Simulation summary

Cs3UCl8 [P63mc]
functional: r2SCAN+U
energy of formation: -2.09 eV per atom

TlTa3O6(SeO3)2 [P-3m1]
functional: r²SCAN
calculated least direct gap: 3.18 eV
calculated band gap with spin-orbit coupling: 3.09 eV

Cu2In2Te3S [C2]
functional: r2SCAN+rVV10
field gradient Vzz (Cu): -2.24 ×10²¹ V/m²
field gradient's asymmetry (Cu): 0.43
quadrupole coupling size (Cu): 11.9 MHz
highest NQR line (Cu): 6.14 MHz
field gradient Vzz (In): -2.03 ×10²¹ V/m²
field gradient's asymmetry (In): 0.09

CsKNa2Li12Si4O16 [I4/m]
functional: r2SCAN + spin-orbit coupling
valence spin splitting: 0.00 meV
valence spin splitting coefficient α: 0.00 eV Å
conduction spin splitting: 0.00 meV
conduction spin splitting coefficient α: 0.00 eV Å

BaCl2 (barium chloride) [P-62m]
functional: r2SCAN+rVV10
bulk over shear modulus: 2.29
longitudinal sound speed: 3.95 km/s
transverse sound speed: 2.08 km/s
mean sound speed: 2.32 km/s
Debye temperature: 226 K
minimum lattice thermal conductivity: 0.48 W/(m K)

MgAl2TiO6 [R3]
functional: r²SCAN
mean electron mass: 7.20 electron masses

CaZr4N5 [Immm]
functional: r²SCAN
permittivity at 633 nm (ε1): -6.5
permittivity at 633 nm (ε2): 2.2

TiNbCP [P-3m1]
functional: r²SCAN
band centre from the Fermi level (filled shells, P 3p): -3.82 eV

Cs2Rb3IrO6 [C2/m]
functional: r²SCAN
resistivity times mean free path along worst axis: 166 ×10⁻¹⁶ Ω m²
spin polarisation of current: 100 %

Sc6PdAg5 [Cmmm]
functional: r²SCAN
width of hyperbolic range: 0.00 eV
mean interband ε2 from 800 to 2500 nm: 15

SrCrF5 [C2/c]
functional: r2SCAN+U
mean Bader basin volume (Sr): 16.8 Å³
mean Bader basin volume (Cr): 7.6 Å³
mean Bader basin volume (F): 16.5 Å³

Zr6NbAl5 [P2/m]
functional: r²SCAN
permittivity at 633 nm (ε1): -1.3
permittivity at 633 nm (ε2): 26